1. chromium(II) chloride [Pnnm]: PBEsol Cr spin moment 3.24 μ_B; vs expt.: ordered moment = 3.86 μB (distorted rutile, for Cr)
2. marcasite-type chromium diantimonide: r2SCAN+rVV10 Cr spin moment 3.04 μ_B; vs expt.: ordered moment = 1.94 μB (marcasite/loellingite type, for Cr, 4 K, neutron diffraction)